formula & method & remark & 200 °C forward rate constant, log10(k/s⁻¹) & 300 °C forward rate constant, log10(k/s⁻¹) & 400 °C forward rate constant, log10(k/s⁻¹) & log₁₀(k_−1/s⁻¹), reverse step, per site with θ = 1 for each reacting adsorbate, T = 300 °C \\
\hline
the reaction CH3C(C)C(CC)CHCHCC* → CCCHCHCCC* + CH3CC* on Ru(0001) & harmonic transition-state theory on rev-vdW-DF2 & this method missed its lab check on barriers & 2.4 & 4.4 & 5.8 & 2.8 \\